Within LAK on r2SCAN geometries, an In atom (bonded to 5 O at 2.04 to 2.23 Å) (the lower in coupling of 2 such) in reduced-density amorphous InGaZnO4 (ρ = 4.75 g cm⁻³) (quenched structure 8, no defects) (remark: such values missed their lab check, which had only other elements; a learned potential made the glass) is found to have a nuclear quadrupole interaction constant C_Q(¹¹⁵In) of -303 MHz.